Computed values

At the HSE level, SnNiSrGe2 (I4mm) shows a density of electronic states g(E) within roughly 0.4 eV on either side of the Fermi level of 0.303 states/eV per atom.

According to GGA-PBEsol, Y6P5As (C2/m) has a density of electronic states g(E) within roughly 0.4 eV on either side of the Fermi level of 0.117 states/eV per atom.